Calculated properties

r2SCAN gives rhodium in Fm-3m, #225 ([111] tensile test at a constant confining pressure of 4 GPa, other stresses relaxed, stress and strain measured from the hydrostatically compressed state) (remark: run without spin, though a magnetic state lies lower at the highest stress) a lowest vibrational frequency of a small supercell strained 5% in tension (rigid translations removed, imaginary shown as negative) of 2.84 THz and a lowest vibrational frequency of a small supercell strained 7.5% in tension (rigid translations removed, imaginary shown as negative) of 1.68 THz.
r2SCAN on PBEsol geometries gives randomly distributed substitutional Cl on Co sites in cobalt disilicide in Fm-3m, #225 (concentration 36% on the cobalt sublattice, 12.1 per 100 sites overall) (remark: the lattice partly rebuilt itself on relaxing; a cell changed shape, which a film might not allow; not fully relaxed) a g(E_F), electronic density of states per atom at the Fermi level of 0.23 states/(eV atom).
r2SCAN gives the Nb_Hf-Sr_Hf associate in baddeleyite-type hafnium oxide (lowest formation energy configuration for each q) (remark: not checked against measurements) a lowest principal value of the elastic dipole tensor for q = -1, E_F = E_VBM (positive = expansive) of 7.5 eV, a middle eigenvalue of the elastic dipole tensor, charge state -1, E_F at the valence band maximum (positive for lattice expansion) of 14.0 eV and a most positive principal value of the elastic dipole tensor for charge state -1, Fermi level pinned at the VBM (positive for an expansive defect) of 19.2 eV.
r2SCAN ΔSCF on r2SCAN+rVV10 geometries gives an S atom (bonded to H and C, and to 2 Ta of the surface) of intact adsorbed EtSH on bare Ta(110) (coverage 0.81 per nm²) (remark: not checked against measurements; at best metastable, as a reacted form is lower) a core-level S 2p3/2 binding-energy shift (relative to S bonded to H and C in gaseous EtSH, after adding the adsorbate-free surface's work function) of -0.50 eV, an initial-state part of the S 2p3/2 shift (relative to S bonded to H and C in gaseous EtSH, after adding the adsorbate-free surface's work function) of 2.81 eV and a final-state (screening) part of the S 2p3/2 shift (relative to S bonded to H and C in gaseous EtSH, after adding the adsorbate-free surface's work function) of -3.31 eV.
DD-PBE0 on HSE06 geometries predicts that the Mg_B-Va_N associate in boron nitride in F-43m, #216 (charge +1, spin 1/2, about C3v symmetry, nucleus: Mg with 3 N at 1.91 Å, part of the defect, 2.48 Å from the atom with the most spin) (remark: the isotropic part lacks core polarization) has an isotropic HFCC of magnesium-25 of -48.1 MHz and a b(²⁵Mg) = (A∥ − a)/2 of -5.13 MHz.
r2SCAN gives cesium interstitial in amorphous Si2N2O (charge q = +1, E_F − E_VBM = E_g/2, mean of the per-cell minimum-energy sites) (remark: not checked against measurements; a learned potential made the glass; the guest binds to a flaw of the glass in some cells; the glass settled further in some cells) a solution energy referenced to bulk Cs of -0.86 eV and an E_sol vs. isolated Cs atom of -1.53 eV.
r2SCAN gives the Al_Si-S_O associate in quartz (silica) in P3_221, #154 (charge +3, C1 symmetry, atom: the defect's S, with 2 O as neighbours) (remark: the structure may be metastable in r2SCAN) an O-S-O angle of 98 °.
r2SCAN on HSE06 geometries gives P_Si in zirconium silicate in I4_1/amd, #141 (charge -2, spin 1/2, about C1 symmetry, nucleus: P with 3 O at 1.65 to 1.83 Å and 1 Si at 2.45 Å, part of the defect and with the most spin) (remark: this charge is never the stable one) an integrated spin magnetization in the atom's Voronoi volume of 0.476 electrons.